Calculated properties

* BeMgSe₂ (P3m1), (112̄0) slab, 9.7 Å thick film: DFT-r2SCAN mean distance to the closest neighbouring atom 2.287 angstrom, distance between the top and bottom atomic planes of the slab 8.479 angstrom, min. internuclear distance 2.151 angstrom
* I₂RbTl (R3m), (112̄0) slab, 12.3 Å thick film: DFT-HSE06 mean distance to the closest neighbouring atom 3.455 angstrom, distance between the top and bottom atomic planes of the slab 9.975 angstrom, min. internuclear distance 3.354 angstrom
* SbY₂ (I4/mmm): DFT-r2SCAN length of lattice vector a 4.446 angstrom, cell parameter along the c axis 17.02 angstrom
* AgAu₂Ba₆Pd (R3), V_Au⁰ (next to 6 Ba and 1 Pd), 30 atoms per supercell, pure elements as reference: DFT-PBEsol defect formation energy 1.22 eV
* Be₈O₃Se₅ (Cm): DFT-PBEsol electron effective mass 0.41 m₀
* Ba3Sc2Bi4 (C2/m): SevenNet-l3i5 (machine-learned potential) volume per atom 37.9 Å3/atom
* Pt₃Sn₂ (Cmcm), V_Pt⁰ (9-fold site), 30-atom cell, Pt-rich growth conditions: optB88-vdW (remark: doubtful: it includes the strain energy of another functional's geometry) defect formation energy 0.53 eV
* ordered Hf₀.₅Zr₀.₂₅Ti₀.₂₅N (P3m1): DFT-PBEsol DOS within ~0.4 eV of EF 0.280 states/eV per atom
* Cl₆LiRbSn (P312), (112̄0) slab, 13.0 Å thick film: DFT-PBEsol electron affinity (EA) 5.08 eV
* Co₂Fe₃Pd (P4/mmm): optB88-vdW total magnetic moment per atom 2.04 μB/atom
* ZrPt4S5Se5 (Cm): r2SCAN+D3(BJ) calculated width of the largest electronic gap close to EF 0.603 eV, calculated energy gap between occupied and unoccupied states 0.603 eV
* As₃Ca₃Mg₆P₂Sb (P31m): evGW0@r2SCAN calculated E_gap 2.23 eV